{"compound": "1T'-tungsten ditelluride", "space_group": "#11", "system": "2D sheet, 3 layers thick", "method": "r2SCAN+D3(BJ)", "mean NN distance [angstrom]": 2.742, "thickness t measured between outermost atomic centres [angstrom]": 18.43, "average layer-to-layer distance [angstrom]": 7.141}
{"compound": "CuPt5(110) slab", "space_group": "#123", "system": "5.8 Å thin film", "method": "r²SCAN", "mean NN distance [angstrom]": 2.665, "distance between the top and bottom atomic planes of the slab [angstrom]": 3.919, "minimum interatomic distance [angstrom]": 2.604}
{"compound": "CuLi5O4(100) slab", "space_group": "#12", "system": "6.7 Å thin film", "method": "HSE06", "mean NN distance [angstrom]": 1.799, "distance between the top and bottom atomic planes of the slab [angstrom]": 6.424, "minimum interatomic distance [angstrom]": 1.736}
{"compound": "W2Mo13", "space_group": "P-1", "system": "(100) surface, 10.2 Å film", "method": "r²SCAN", "mean NN distance [angstrom]": 2.601, "distance between the top and bottom atomic planes of the slab [angstrom]": 9.529, "minimum interatomic distance [angstrom]": 2.509}
{"compound": "Zn2MgSrGe2(11-20) slab", "space_group": "#164", "system": "8.6 Å thin film", "method": "r²SCAN", "mean NN distance [angstrom]": 2.666, "distance between the top and bottom atomic planes of the slab [angstrom]": 6.671, "minimum interatomic distance [angstrom]": 2.497}
{"compound": "NaLaTiO4", "space_group": "P4/nmm", "system": "(100) surface, 3.7 Å film", "method": "HSE06", "mean NN distance [angstrom]": 2.001, "distance between the top and bottom atomic planes of the slab [angstrom]": 4.399, "minimum interatomic distance [angstrom]": 1.712}
{"compound": "Ti2HfC2N(11-20) slab", "space_group": "#156", "system": "4.7 Å thin film", "method": "r²SCAN", "mean NN distance [angstrom]": 2.117, "distance between the top and bottom atomic planes of the slab [angstrom]": 3.213, "minimum interatomic distance [angstrom]": 2.062}
{"compound": "Ni2CuAl2", "space_group": "R3m", "system": "(11-20) surface, 8.0 Å film", "method": "r²SCAN", "mean NN distance [angstrom]": 2.404, "distance between the top and bottom atomic planes of the slab [angstrom]": 6.926, "minimum interatomic distance [angstrom]": 2.304}
{"compound": "Rh2Sn", "space_group": "Pnma", "system": "(001) surface, 12.0 Å film", "method": "r²SCAN", "mean NN distance [angstrom]": 2.644, "distance between the top and bottom atomic planes of the slab [angstrom]": 10.58, "minimum interatomic distance [angstrom]": 2.516}
{"compound": "cesium manganese bromide (CsMnBr3)", "space_group": "#194", "system": "(10-10) surface plane, 6.5 Å thin film", "method": "HSE06", "remark": "not the ground state", "mean NN distance [angstrom]": 2.884, "distance between the top and bottom atomic planes of the slab [angstrom]": 4.190, "minimum interatomic distance [angstrom]": 2.668}
{"compound": "ZnPdY(10-10) slab", "space_group": "#189", "system": "12.5 Å thin film", "method": "r²SCAN", "mean NN distance [angstrom]": 2.730, "distance between the top and bottom atomic planes of the slab [angstrom]": 10.94, "minimum interatomic distance [angstrom]": 2.638}
{"compound": "YbNi(010) slab", "space_group": "#62", "system": "5.8 Å thin film", "method": "PBEsol", "mean NN distance [angstrom]": 2.539, "distance between the top and bottom atomic planes of the slab [angstrom]": 3.965, "minimum interatomic distance [angstrom]": 2.278}
{"compound": "Fe9Ge(010) slab", "space_group": "#12", "system": "6.0 Å thin film", "method": "r²SCAN", "mean NN distance [angstrom]": 2.447, "distance between the top and bottom atomic planes of the slab [angstrom]": 4.335, "minimum interatomic distance [angstrom]": 2.416}
{"compound": "weissbergite (thallium antimony sulfide)", "system": "(001) surface plane, 11.2 Å thin film", "method": "HSE06", "mean NN distance [angstrom]": 2.564, "distance between the top and bottom atomic planes of the slab [angstrom]": 9.446, "minimum interatomic distance [angstrom]": 2.359}
{"compound": "platinum silicide (PtSi)", "system": "(100) thin film, t ≈ 8 Å, outermost Si atoms replaced with Al", "method": "PBEsol", "mean NN distance [angstrom]": 2.410, "thickness t measured between outermost atomic centres [angstrom]": 7.417, "separation between a replacement atom and the closest atom in the rest of the thin film [angstrom]": 2.436}
{"compound": "FeCo4Ga5", "space_group": "P4/mmm", "system": "(110) surface, 8.0 Å film", "method": "PBEsol", "mean NN distance [angstrom]": 2.411, "distance between the top and bottom atomic planes of the slab [angstrom]": 6.659, "minimum interatomic distance [angstrom]": 2.377}
{"compound": "TiGdO3(100) slab", "space_group": "#62", "system": "5.6 Å thin film", "method": "PBEsol", "mean NN distance [angstrom]": 1.965, "distance between the top and bottom atomic planes of the slab [angstrom]": 4.657, "minimum interatomic distance [angstrom]": 1.833}
{"compound": "MoSSe", "space_group": "#58", "system": "2D sheet, 2 layers thick", "method": "HSE06+D3", "mean NN distance [angstrom]": 2.421, "thickness t measured between outermost atomic centres [angstrom]": 9.877, "average layer-to-layer distance [angstrom]": 6.474}
{"compound": "Al2CuAu4Mg(10-10) slab", "space_group": "#166", "system": "6.4 Å thin film", "method": "r²SCAN", "mean NN distance [angstrom]": 2.585, "distance between the top and bottom atomic planes of the slab [angstrom]": 5.591, "minimum interatomic distance [angstrom]": 2.497}
{"compound": "CoTi4Ge3(101) slab", "space_group": "#140", "system": "8.8 Å thin film", "method": "r²SCAN", "mean NN distance [angstrom]": 2.491, "distance between the top and bottom atomic planes of the slab [angstrom]": 7.426, "minimum interatomic distance [angstrom]": 2.327}
{"compound": "RhLaGe", "system": "(11-20) thin film, roughly 8 angstroms thick, using the ordered phase's crystallographic axes, outermost germanium atoms replaced by lead", "method": "PBEsol", "mean NN distance [angstrom]": 2.656, "thickness t measured between outermost atomic centres [angstrom]": 7.856, "separation between a replacement atom and the closest atom in the rest of the thin film [angstrom]": 2.710}
{"compound": "Pt3FeV2(010) slab", "space_group": "#65", "system": "22.6 Å thin film", "method": "r²SCAN", "remark": "not the ground state; doubtful", "mean NN distance [angstrom]": 2.675, "distance between the top and bottom atomic planes of the slab [angstrom]": 21.32, "minimum interatomic distance [angstrom]": 2.610}
{"compound": "ZrBrCl", "space_group": "#160", "system": "2D sheet, number of layers: 1", "method": "r2SCAN+D3(BJ)", "mean NN distance [angstrom]": 2.655, "thickness t measured between outermost atomic centres [angstrom]": 3.542, "lattice parameter a [angstrom]": 3.468}
{"compound": "SnAg2Ba2(010) slab", "space_group": "#15", "system": "6.3 Å thin film", "method": "r²SCAN", "mean NN distance [angstrom]": 2.993, "distance between the top and bottom atomic planes of the slab [angstrom]": 5.419, "minimum interatomic distance [angstrom]": 2.713}